We ran DFT-PBE on Li2Mg2In in R-3m (wavelength: 250, thickness: 10) and found that its chroma √(a*² + b*²) is 3, its total solar absorptance of a smooth, flat surface is 30 %, its daylight transmittance at a film thickness of 10 nm is 12 %, its hyperbolic window width ΔE is 0.00 eV and its reflectivity difference ΔR between polarisations at λ = 250 nm is 7 points.
We ran DFT-r2SCAN on BaPtH2 in P4/mmm and found that its total magnetic moment per atom is 0.0 Bohr magnetons per atom.